Calculated properties

Calculations on rhombohedral Al2NP (R3m, rhombohedral) (-1.5% biaxial strain in the (0001) plane) with optB86b-vdW yield an elastic strain energy of 4.855 meV per atom and a ⟨σ∥⟩ (tension positive) of -3.250 GPa.

Calculations on rhombohedral InAl2GaO6 (R3, rhombohedral) (+2% biaxial strain in the (0001) plane) with PBE+D3 yield an elastic strain energy of 11.03 meV per atom and a ⟨σ∥⟩ (tension positive) of 8.630 GPa.

Calculations on trigonal ZrTiS2Se2 (P3m1, trigonal) (-3% biaxial strain in the (0001) plane, other dimensions held) with PBE+D3(BJ) yield an elastic strain energy of 19.13 meV per atom and a ⟨σ∥⟩ (tension positive) of -4.567 GPa.

Calculations on rhombohedral B2NP (R3m, rhombohedral) (-0.75% biaxial strain in the (0001) plane) with GGA-PBE yield an elastic strain energy of 1.697 meV per atom and a ⟨σ∥⟩ (tension positive) of -3.930 GPa.

With PET-OMat-S (machine-learned potential), we obtain for SnWO5 (Cc) (-2% uniaxial strain along [010]) an elastic strain energy of 1.577 meV per atom and a uniaxial normal stress (compression negative) of -2.080 GPa.

With SevenNet-0+D3(BJ) (machine-learned potential), we obtain for triclinic Al5InAs3P3 (P1, triclinic) (+1.2% uniaxial strain along [100]) an elastic strain energy of 0.927 meV per atom and a uniaxial normal stress (compression negative) of 1.119 GPa.

With PET-OMAD-S+D3(BJ) (machine-learned potential), we obtain for rhombohedral InGa3AlSb5 (R3m, rhombohedral) (-2% biaxial strain in the (0001) plane) an elastic strain energy of 7.757 meV per atom and a ⟨σ∥⟩ (tension positive) of -2.203 GPa.

With PBE+D3(BJ), we obtain for trigonal InGa3Se2S2 (P3m1, trigonal) (+3.6% biaxial strain in the (0001) plane, other dimensions held) an elastic strain energy of 19.90 meV per atom and a ⟨σ∥⟩ (tension positive) of 3.511 GPa.

With PET-OMAD-S+D3(BJ) (machine-learned potential), we obtain for rutile (TiO2) (+5.4% shear strain between [110] and [001]) an elastic strain energy of 10.92 meV per atom and a σ_shear of 6.382 GPa.

Calculations on an ultrathin sheet of WMo2S4TeSe (+1.5% biaxial strain in its plane) with GGA-PBEsol yield an elastic strain energy of 6.059 meV per atom and an average in-plane stress (tensile positive) of 2.223 N/m.

Calculations on tetragonal GeS2 (P42/nmc, tetragonal) (-4.5% biaxial strain in the (001) plane) with PET-MAD-S 1.6+D3(BJ) (machine-learned potential) yield an elastic strain energy of 39.39 meV per atom and a ⟨σ∥⟩ (tension positive) of -6.690 GPa.

With PET-OMat-S (machine-learned potential), we obtain for rhombohedral GaAl4P5 (R3m, rhombohedral) (+2% biaxial strain in the (0001) plane) an elastic strain energy of 9.189 meV per atom and a ⟨σ∥⟩ (tension positive) of 3.433 GPa.

With MACE-MPA-0 (machine-learned potential), we obtain for monoclinic HfTiGe2O8 (Pm, monoclinic) (+2.4% uniaxial strain along [010], other dimensions held) (remark: doubtful) an elastic strain energy of 5.406 meV per atom and a uniaxial normal stress (compression negative) of 4.021 GPa.

With PET-OMat-S (machine-learned potential), we obtain for tetragonal FeAu7 (I4/mmm, tetragonal) (-1% uniaxial strain along [110]) an elastic strain energy of 0.139 meV per atom and a uniaxial normal stress (compression negative) of -0.224 GPa.

With rigid-ion Morse (force field), we obtain for cubic Zr3SiO8 (P-43m, cubic) (+3.6% uniaxial strain along [110]) an elastic strain energy of 5.555 meV per atom and a uniaxial normal stress (compression negative) of 4.886 GPa.

Calculations on tetragonal Mg2SnSiN4 (I-4, tetragonal) (+4.5% biaxial strain in the (001) plane) with GGA-PBEsol yield an elastic strain energy of 18.33 meV per atom and a ⟨σ∥⟩ (tension positive) of 5.114 GPa.

Calculations on monoclinic TaSnSe4 (P2/m, monoclinic) (+4.5% uniaxial strain along [001]) with DFT-LDA (remark: doubtful: it includes the strain energy of another functional's geometry) yield an elastic strain energy of 15.87 meV per atom.

Calculations on tetragonal FeCoPtNi5 (P4/mmm, tetragonal) (-2.4% uniaxial strain along [110]) with EAM (force field) yield an elastic strain energy of 3.947 meV per atom and a uniaxial normal stress (compression negative) of -4.947 GPa.

Calculations on monoclinic CuGaW2O8 (P2, monoclinic) (-1.5% biaxial strain in the (100) plane) with CHGNet 0.3.0 (machine-learned potential) yield an elastic strain energy of 2.878 meV per atom and a ⟨σ∥⟩ (tension positive) of -2.782 GPa.

With DFT-LDA, we obtain for CsSc3Au2Te6 (C2/m) (-0.75% uniaxial strain along [010]) an elastic strain energy of 0.280 meV per atom and a uniaxial normal stress (compression negative) of -0.387 GPa.

Calculations on tetragonal HfZrTiSiO8 (I-4m2, tetragonal) (+1.6% biaxial strain in the (001) plane, other dimensions held) with GGA-PBE (remark: doubtful) yield an elastic strain energy of 7.194 meV per atom.

Calculations on monoclinic Ge2Bi2Te5 (Cm, monoclinic) (-1% uniaxial strain along [010]) with GGA-PBEsol yield an elastic strain energy of 1.310 meV per atom and a uniaxial normal stress (compression negative) of -1.297 GPa.

With PET-OMAD-S (machine-learned potential), we obtain for rhombohedral Sc4InN5 (R-3m, rhombohedral) (+1% uniaxial strain along [11-20]) an elastic strain energy of 1.244 meV per atom and a uniaxial normal stress (compression negative) of 3.463 GPa.

With PET-OMat-S (machine-learned potential), we obtain for trigonal TiNbW2Co8 (P3m1, trigonal) (+2.25% biaxial strain in the (11-20) plane, other dimensions held) an elastic strain energy of 17.20 meV per atom and a ⟨σ∥⟩ (tension positive) of 9.485 GPa.